DD-PBE0 on HSE06 geometries run on C in Fd-3m, As on C's site next to a vacancy of C, charge 0, spin 1/2, about C2h symmetry, nucleus: C with 4 C at 1.54 to 1.56 Å, 1.54 Å from the atom with the most spin, mean of 4 alike finished: A_iso(¹³C) = -5.37 MHz, dipolar part of the ¹³C hyperfine interaction, (A∥ − A_iso)/2 = 0.71 MHz, Voronoi spin population of the atom = 0.001 electrons
r2SCAN+rVV10 run on wurtzite GaN doped with 16.7% B on the cation sites, (0001) film, 0% biaxial strain, one Ga40B8N48 SQS, single-domain finished: C33 at fixed internal atomic coordinates = 502 GPa
ωB97M-V//ωB97X-D3(BJ) run on gaseous PtCl4, name: platinum tetrachloride (remark: the singlet is spin-contaminated, so the true gap is probably about twice this) finished: singlet–triplet electronic energy gap (ES − ET) = 0.11 eV
HSE06 on r2SCAN+rVV10 geometries run on m-HfO2 (space group P21/c) with substitutional Gd at 3.12% and Sc at 3.12% of cation sites plus charge-compensating vacancies at 1.56% of O sites, stress-free, Hf30GdScO63 SQS supercell, one configuration (remark: not checked against measurements; 4f levels left out) finished: calculated energy band gap (counting any defect levels) = 5.26 eV